| Crystal | Symmetry | System | Theory | Remark | Heat of formation [eV/atom] | observed |
|---|---|---|---|---|---|---|
| SnO2 | C2/c, monoclinic | - | r2SCAN | doubtful: it includes the strain energy of another functional's geometry | -1.54 | SnO2 (tetragonal, P42/mnm): formation enthalpy = -580.7 kJ/mol (298 K) |
| Zr3TiO6S2 | Pm | - | r2SCAN | - | -3.07 | - |
| ZnHg3MgTe5 | Cm, monoclinic | - | PBEsol | - | -0.30 | - |
| Bi2Pt | P-3m1, trigonal | C2/m starting geometry | PBE | - | -0.17 | - |
| VNbN | P3m1 | - | r2SCAN | doubtful: it includes the strain energy of another functional's geometry | -0.95 | - |
| VBiAs2Br2 | Pmm2, orthorhombic | - | PBE+D3(BJ) | - | -0.31 | - |
| Zn6S2Se3Te | P3m1, trigonal | - | PBE | doubtful: it includes the strain energy of another functional's geometry | -0.63 | - |
| GaAuS2 | P3m1, trigonal | - | PBE+D3(BJ) | - | -0.27 | - |
| BiGa2Br | P-6m2, hexagonal | - | MACE-MPA-0 (machine-learned potential) | doubtful: it includes the strain energy of another functional's geometry | -0.19 | - |
| Al2B4N5Sb | P3m1, trigonal | - | LDA | doubtful: it includes the strain energy of another functional's geometry | -0.35 | - |
| ZrGeSi2O8 | Cmm2 | - | PBE | doubtful: it includes the strain energy of another functional's geometry | -2.39 | - |
| Ti2N2ClBr | Pmm2, orthorhombic | - | MS2 | doubtful: it includes the strain energy of another functional's geometry | -1.59 | - |
| Pt4B3 | C2/c, monoclinic | - | PBEsol | - | -0.12 | - |
| Cr2SrAs2O8 | P1, triclinic | - | PBE+U | - | -2.15 | - |
| Zr2BiNaO6 | Fm-3m, cubic | - | AM05 | - | -2.47 | - |
| Al2Ti4CO | P-3m1, trigonal | - | SCAN | doubtful: it includes the strain energy of another functional's geometry | -1.21 | - |
| HfNb3O8 | C2/m | - | PBEsol | - | -2.84 | - |
| Sn2Sb2Te5 | P-1, triclinic | P-1 ordering, 50% unlike pairs | LDA | doubtful: it includes the strain energy of another functional's geometry | -0.13 | - |
| Ni6PtMn | P4/mmm, tetragonal | - | SCAN | doubtful: it includes the strain energy of another functional's geometry | -0.14 | - |
| ZnIr2Si2 | P-3m1, trigonal | - | optB88-vdW | doubtful: it includes the strain energy of another functional's geometry | -0.39 | - |
| CaBaO2 | R-3m, rhombohedral | - | MACE-MPA-0 (machine-learned potential) | - | -2.14 | - |
| In2GeSnO7 | Cm | - | MACE-MPA-0+D3(BJ) (machine-learned potential) | - | -1.79 | - |
| Zr2PbBaO6 | P4mm, tetragonal | - | PBEsol | - | -2.98 | - |
| Sc2MoN2O2 | P-6m2 | - | PBEsol | - | -1.88 | - |